Calculations on Sr replacing Hf (SrHf) in baddeleyite-type hafnium(IV) oxide (charge -1, spin 1/2, about C1 symmetry, nucleus: Hf with 7 O at 2.03 to 2.28 Å, 3.89 Å from the atom with the most spin) with HSE06 (remark: this charge is never the stable one; the isotropic part lacks core polarization) yield a ¹⁷⁷Hf isotropic hyperfine parameter a$_{iso}$ of 7.24 MHz and a ¹⁷⁷Hf dipolar HFC A$_{dip}$ (A∥ = A$_{iso}$ + 2A_dip) of 3.28 MHz.